Simulation summary

initially bare ZrO₂(1̄11) (monoclinic phase), 6.8 O/nm² exchanged, 2 Br in for every O out, 1.33 nm² surface cell | RPBE//r2SCAN+rVV10 (remark: a rebuilt layer, which a real surface needn't reach) | ΔV_vac relative to the unmodified surface, referenced to the bulk-like potential in the slab interior: 1.67 eV
β-Si₃N₄ (0001) facet functionalized with NH₂ at 6.0/nm² and NH at 6.0/nm², O atom (in C4H10O2Sb; bonded to C and Sb; one of 2 alike) of the adsorbed product of the step N-H* + Sb(OEt)3 → N-Sb(OEt)2* + EtOH, θ = 0.67 nm⁻² | PBEsol ΔSCF on r2SCAN+rVV10 geometries (remark: not checked against measurements; the product may have lower forms; less sure, as electrons probably drifted into a level that the hole pulls down) | core-level O 1s binding-energy shift (relative to O bonded to C and Sb in gaseous Sb(OEt)3): -1.66 eV
interstitial H near the interface of Al2O3 on In-terminated InP(001), 4.4 Å into the amorphous Al2O3 from interface 1, the upper cation-terminated (001) face of InP against Al2O3, bonded to 1 O at charge +1, bonded to 2 Al at charge -1 | TASK (remark: one site in one model; one charge is only metastable; its depth differs with its charge; the same calculation in HSE06 missed its lab check) | +1/0 trap level above the InP valence band edge: 4.20 eV | +1/-1 trap level above the InP valence band edge: 2.27 eV
α-quartz SiO₂(0001) surface with 9.7 geminal OH groups per nm², etch step (*O)Si(OH)3 + H2O(g) + H2O(g) → *OH + H2O(g) + Si(OH)4(g) (H2O breaking the last Si-O back bond, with a second H2O as the proton's relay; once the site has reacted with 1 H2O), 1.44 nm² surface cell | transition-state theory on HSE06-D3(BJ)//r2SCAN+rVV10 with a CCSD(T) cluster correction (remark: r2SCAN+rVV10 missed its lab check on barriers; a higher saddle may lie on the way) | log10 of the forward rate constant (s⁻¹) at 25 °C, starting from the adsorbed reactant: -30.8 | log10 of the forward rate constant (s⁻¹) at 250 °C, starting from the adsorbed reactant: -12.9 | log10 of the forward rate constant (s⁻¹) at 600 °C, starting from the adsorbed reactant: -3.4
TaC (Fm-3m), added Ga atom, having taken the site of one C, which it pushed off | DFT-r2SCAN | QTAIM atomic charge q(Ga): -0.54 e | Ga magnetic moment: 0 μ_B | Ω_rel: 20.1 Å^3 | minimum Ga-C distance: 1.91 Å | minimum Ga-Ta distance: 2.42 Å
Si3N4 on the polar faces of GaN, Si atom (bonded to 4 N at 1.70 to 1.87 Å; 3.1 Å from the defect's centre; 2.3 Å into the amorphous Si3N4 from the interface at the Ga face (0001) of GaN) at an N dangling bond (backed by two Si) (charge +1; 3.6 Å into the amorphous Si3N4 from the interface at the Ga face (0001) of GaN) in a stack | DFT-HSE06 (remark: one small model of the interface) | ground-state IAO charge of Si: 1.48 e
polar orthorhombic (Pca21) HfO2 with Ce on 12.5% of the cation sites, (001) film at +2% biaxial strain, one quasi-random Hf28Ce4O64 cell, uniform polarization reversal with the polar and spacer layers swapping roles | DFT-r2SCAN (remark: not checked against measurements) | energy barrier for polarization reversal: 11.4 meV per formula unit | energy of the switched state relative to the initial state, with the dopant sites unchanged: 5.0 meV per formula unit | c-axis spontaneous polarization, half the polarization change on switching: 38.6 μC/cm²
Pb2ZrTiO6 (R3m), Ag on Pb's site, on the 3a site with 9 O neighbours at a mean 2.77 Å, in the growth that favours it most, with chemical potentials relative to the elements of 0 eV for Ag and -1.39 eV for Pb | r2SCAN with HSE06 band edges + a polaron self-interaction correction (remark: not checked against measurements) | formation energy E_f of the defect with charge 0 for a Fermi level at the top of the valence band: 1.70 eV
bare NiSi (010) substrate (Pnma axes, b < a, c), surface Ni atom (bonded to 4 Si, and to I and Hf of the adsorbate; 0.3 Å above the adsorbate-free surface's top heavy atom) beside intact adsorbed HfI4, θ = 0.89 nm⁻² | RPBE ΔSCF on r2SCAN+rVV10 geometries (remark: its lab check passed, but had no case like this; the thin slab distorts; the surface is metastable, as it has a lower form; partly dissociated, with a bond stretched by over 18%; at best metastable, as a reacted form is lower) | Ni 2p3/2 binding energy shift relative to the substrate peak: -0.61 eV
cubic Ta (tantalum) (Im3̄m), one bromine atom captured by a single vacancy, Br coordinated by 11 Ta | DFT-r2SCAN | minimum Br-Ta distance: 2.65 Å | d(Br–V_Ta) with the vacancy at the nearest ideal Ta site: 0.39 Å
vitreous SrTiO₃, reaction Ti-O + H2 → Ti-H + H-O of one molecule with one Ti-O bond, single representative site, bond length 1.74 Å, nearest neighbors 5 O for the attacked Ti and 1 Ti and 3 Sr for the leaving O, whose other bonds lie at 111°, 127° and 142° to the breaking bond | rev-vdW-DF2 on r2SCAN+rVV10 geometries (remark: barely checked against measurements; a learned potential made the glass; other bonds change too; probably about 0.2 eV too low, to judge by coupled cluster on molecules; the search is unsure in glasses with a metal; reducing the cations instead may be far more favourable; includes the molecule's move from another atom, where it may react more easily; the attacked bond doesn't fully break) | barrier to reaction from the molecule's energetically most favourable state beside the bond: 1.07 eV
an O vacancy near the interface of Al2O3 on In0.5Ga0.5As(110), 4.2 Å into the amorphous Al2O3 from interface 2, the lower (110) face of In0.5Ga0.5As against Al2O3, at a site bonded to 3 Al | TASK (remark: one site in one model; includes a wider rearrangement of the stack; a lower structure may be missing; the same calculation in HSE06 missed its lab check) | effective correlation energy U for defect charge q = +1: -1.00 eV